Simulation summary

When BaRuSbO₆ in P312 is calculated with DFT-r2SCAN, the lattice parameter along the a axis is 5.277 Å and the lattice parameter c is 5.775 Å.